Calculated properties

Q: What does B3LYP-D4/C-PCM give for the second transition state in the aqueous oxidation of the Si-Sb bond of Si(OH)3-SbH2 (a cluster model of antimony-doped silicon) by H2O2 (3 further explicit waters, etchant at 1 mol/L, multistep oxidation; at this point: Sb-O forms, Si-Sb breaks, O-O breaks and H transfer)?
A: The Si(central)–Sb(leaving) bond length is 2.800 angstrom and the magnitude of the imaginary vibrational frequency is 424 1/cm.

Q: What does B3LYP-D4/C-PCM give for the transition state in the aqueous oxidation of the Si-Sb bond of Si(OH)3-SbH2 (a cluster model of antimony-doped silicon) by peracetic acid (3 further explicit waters, etchant at 1 mol/L, one-step oxidation; at this point: Si-O forms, Sb-O forms, Si-Sb breaks, O-O breaks and H transfer)?
A: The Si(central)–Sb(leaving) bond length is 2.622 angstrom, the magnitude of the imaginary vibrational frequency is 402 1/cm, the Si···O distance for the bond being formed is 2.081 angstrom and the angle between the forming bond and the leaving-group bond is 82 degrees.